Simulation summary

With r²SCAN, we obtain for Ge6SiC [P3m1, #156] ((0001) plane strained biaxially by -1.2%) a strain perpendicular to the (0001) plane of 0.375 %.

With DD-RSH-CAM, we obtain for C5H5BO4 [P21/c] (-1.2% biaxial strain in the (001) plane) a calculated band gap of 5.20 eV.

With MS-B86bl, we obtain for WCs2I6 [Fm-3m, #225] a density of states within about 0.2 eV of the Fermi energy of 1.566 states/eV per atom.

With HSE06, we obtain for Ga2Mn2Y [I4/mmm, #139] (remark: not the ground state) a density of states within about 0.2 eV of the Fermi energy of 0.425 states/eV per atom, a degree of spin polarisation around EF of -8.00 % and a largest local spin magnetic moment μ_spin of 3.905 Bohr magnetons.

With PBEsol, we obtain for Pt5Mn3 [P2/m, #10] (+1% biaxial (001) strain at constant perpendicular cell length) a density of states within about 0.4 eV of the Fermi energy of 0.682 states/eV per atom, a largest local spin magnetic moment μ_spin of 3.672 Bohr magnetons, a strain energy per atom of 4.241 meV per atom and an average in-plane stress (tensile positive) of 4.658 GPa.

With PET-OMat-S (machine-learned potential), we obtain for Hg2BeTe3 [P-3m1] an atomic volume of 25.8 A^3/atom.

Calculations on ordered GaInSe1.5Te1.5 [P2/m, #10] with HSE06+D3(BJ) yield a density of states within about 0.2 eV of the Fermi energy of 0.184 states/eV per atom.

Calculations on C10H5ClO3 [P-1, #2] with optB88-vdW yield an electron effective mass m* of 6.30 mₑ.

Calculations on Co2MnMg [R-3m, #166] (in the MgMnRh2 lattice) with HSEsol yield a magnetic moment per atom of 0.84 μB/atom.

With HSE06, we obtain for K2NiF4-type C2S [I4/mmm, #139] a calculated minimum direct band gap of 6.915 eV.

With PBEsol, we obtain for InLaSe2 [R3m, #160] an orientationally averaged effective hole mass (harmonic average) of 0.286 mₑ.

Calculations on C6H16Cu2N2O12 [P-1] (at 1 GPa) with r²SCAN+D3(BJ) (remark: without LO-TO splitting) yield a highest-frequency Γ mode without LO–TO splitting of 3535 cm⁻¹.